MgHg2 in I4/mmm, (100) surface, 9.8 Å film / GGA-PBE (remark: doubtful) / density of states N(E) averaged over approximately EF ± 0.2 eV 0.431 states/eV per atom
Pb in Fm-3m / GGA-PBEsol (remark: doubtful) / density of states N(E) averaged over approximately EF ± 0.4 eV 0.488 states/eV per atom
CdGeBi2 in P-4m2, Sn substituting for Bi, 12.5% Sn / SCAN / density of states N(E) averaged over approximately EF ± 0.4 eV 0.398 states/eV per atom
tetragonal In3P2Sb in I-4m2, (100) face, 6.5 Å thin film / PW91 / VBM depth below vacuum 4.7 eV
rhombohedral InCu3O2 in R-3m, (0001) face, 13.0 Å thin film / r²SCAN / VBM depth below vacuum 4.4 eV
monoclinic W3MoS5TeSe2 in Pm / GLLB-SC (remark: doubtful) / effective mass of electrons 0.57 m_e
cubic BaF2 in Fm-3m, (111) face, 18.0 Å thin film / GGA-PBE / average distance from each atom to its closest neighbor 2.691 angstrom / extent of the slab's atomic coordinates along the surface normal 16.09 angstrom / min. internuclear distance 2.674 angstrom
hexagonal InAlO2 in P63/mmc, Cd-on-In substitution, 1 of 8 replaced / GGA-PBE (remark: doubtful: it includes the strain energy of another functional's geometry) / substitution energy E_sub 0.4 eV
hexagonal Y2Sc2Si3 in P-6m2, neutral Y vacancy (3-fold site), 28-atom supercell, referenced to the pure elements / r²SCAN (remark: doubtful: it includes the strain energy of another functional's geometry) / formation energy 3.7 eV
PtCu2Al2, (001) surface slab, t_film ≈ 13 Å, surface ∥ parent {110}_tet, Ni replacing the outermost Cu / AM05 / WF 3.9 eV
trigonal GeC4Si3 in P3m1 / GGA-PBE / mean atomic volume 11 Å³ per atom
1T-SnSe2, two-dimensional structure, number of layers: 3 / DFT-LDA / VBM depth below vacuum 6.1 eV
monoclinic ZrHf2CN2 in C2 / r²SCAN / density of states N(E) averaged over approximately EF ± 0.4 eV 0.244 states/eV per atom / mixing enthalpy with respect to Immm ZrHf2N3 and Immm ZrHf2C3 -61.57 meV per atom
monoclinic B2AsN in Cm / GFN1-xTB (tight binding) / mean atomic volume 9 Å³ per atom
orthorhombic MoFe2B4 in Immm, (001) face, 18.8 Å thin film / LDA (VWN) / magnetization M 0.3 μ_B/atom
monoclinic Mn2BiSbSe4I2 in Cm / GGA-PBE / effective mass of electrons 0.96 m_e
HfZrN2Cl2, neutral N vacancy (next to 3 Hf and 1 Zr) in a sheet, calculated in a cell of 24 atoms / GGA-PBEsol / thickness excluding van der Waals radii 6.181 angstrom / average outward movement of the atoms coordinating the defect site 0.013 angstrom / max. displacement of host atoms 0.117 angstrom
tetragonal Cu3NiZn4 in I4/mmm / DFT-LDA / density of states N(E) averaged over approximately EF ± 0.4 eV 0.317 states/eV per atom
tetragonal ScAlN2 in P4/mmm / r2SCAN+D3(BJ)-ATM / formation enthalpy -1.7 eV per atom
layered LiTiO2, (11-20) face, 4.3 Å thin film / r²SCAN / density of states N(E) averaged over approximately EF ± 0.2 eV 0.151 states/eV per atom
ilmenite-type NaNbO3, (10-11) face, 4.4 Å thin film / GGA-PBE (remark: doubtful: it includes the strain energy of another functional's geometry) / E_surf 0.6 J/m^2
monoclinic Bi4AsTe2Se2Br in Cm / PBEsol+D3(BJ) / formation enthalpy -0.3 eV per atom
orthorhombic In4PAs3 in Pmm2 / DFT-LDA (remark: doubtful: it includes the strain energy of another functional's geometry) / formation enthalpy -0.2 eV per atom
layered LiMoO2 in R-3m, (11-20) surface, 4.1 Å film / GGA-PBE / WF 3.0 eV